At the HSE06 level, Rh2IrIn3 (space group #65) shows a calculated bandgap energy of 0.00 eV.
At the r2SCAN level, KAuH3 (space group #139) shows a calculated smallest direct gap of 2.04 eV and a calculated band gap with SOC of 1.97 eV.
At the r2SCAN level, Au6Zn8Ga (space group R-3) shows a density of states at the Fermi level with spin-orbit coupling of 0.26 per eV per atom.
At the r2SCAN level, CaLa12Co6 (space group Im-3) shows a magnetic moment per atom of 0.03 μ_B/atom.